DFT results

Task: estimate the DFT (r2SCAN) result for ThIrSb3 (space group Pbcm).
Answer: formation energy from the elements -0.7 eV atom⁻¹

Task: estimate the hybrid DFT (HSE06) result for MnIn2O4 (space group Fd-3m).
Answer: computed smallest valence-to-conduction band separation at the same k-point 2.34 eV and computed Eg^SOC 2.34 eV

Q: What does r²SCAN+rVV10 give for In4SnTe4 (space group I-4) (temperature: 300)?
A: The LTC in the direction of easiest heat flow at 300 K from the phonon Boltzmann equation at the r2SCAN level is 2.90 W/(m·K), the isotope-pure κph at T = 300 K, averaged over directions (BTE, r2SCAN) is 2.72 W/(m·K), the four-phonon scattering fraction for heat-carrying modes at 300 K from the Boltzmann transport equation with r2SCAN is 10.0 %, the Λ at κ_cum/κL = 0.5 (r2SCAN phonon BTE, 300 K) is 99.5 nm, the a-axis lattice thermal conductivity at 300 K (r2SCAN, phonon BTE) is 2.90 W/(m·K) and the κL along b at 300 K (r2SCAN, phonon BTE) is 2.90 W/(m·K).

Task: estimate the hybrid DFT (HSE06) result for CrFO4Y (space group C2/m, no. 12).
Answer: computed smallest valence-to-conduction band separation at the same k-point 3.96 eV

Q: What does DFT (r2SCAN) give for HfInO6Ta(2 0 1) (space group P42nm, no. 102)?
A: The surface energy γ is 1.5 J m-2.

Q: What does r²SCAN+rVV10 give for Zn11(CN2)10(OH)F (space group Imm2, no. 44)?
A: The average volume per atom is 13 Å^3/atom.

Q: What does G₀W₀@r²SCAN give for Ba3Hf2KNb2O12 (space group P-4m2, no. 115)?
A: The G0W0 band narrowing at the Fermi level (r2SCAN starting point) is 5 %, the G0W0 occupied bandwidth (r2SCAN starting point) is 0.34 eV and the Fermi-level renormalisation factor Z from single-shot GW on r²SCAN is 0.56.

Q: What does r²SCAN with the coupling to phonons give for NiCu4Al5 (space group C2/m)?
A: The r2SCAN Sommerfeld coefficient is 6.71 mJ/(mol K²).

Task: estimate the DFT (r2SCAN) result for TlCu3S2 (space group P-3m1).
Answer: B0 23 GPa

Q: What does DFT (r2SCAN) give for the (21-30) surface of InO (space group P63/mmc)?
A: The surface energy γ is 0.7 J m-2.

Task: estimate the a learned potential, quasi-harmonic to first order, on a structure that the potential relaxed and DFT didn't result for La3Au3As4 (space group I-43d).
Answer: thermal expansion coefficient along the c axis at 300 K from a machine-learned potential 12.2 10⁻⁶/K

Task: estimate the r²SCAN+rVV10 result for Cs2Cu2In2Te5(0 0 1) (space group I-4, no. 82).
Answer: valence band maximum below the vacuum level 2.5 eV

Task: estimate the DFT (r2SCAN) result for BaCaO4 (space group P-1, no. 2).
Answer: B0 82 GPa

In experiments on Lu2O2S (P-3m1), the density is 9.02 g/cm³ (hexagonal).
Task: estimate the r²SCAN+rVV10 result for Lu2O2S (space group P-3m1, no. 164).
Answer: density 9.04 g/cm3 and cohesive energy 7.11 eV atom⁻¹

Q: What does hybrid DFT (HSE06) give for α-Bi2O11Ti4?
A: The formation energy from the elements is -2.6 eV atom⁻¹.

Q: What does vdW-DF-cx give for RhSr3 (space group C2/m, no. 12)?
A: The formation energy from the elements is -0.1 eV atom⁻¹.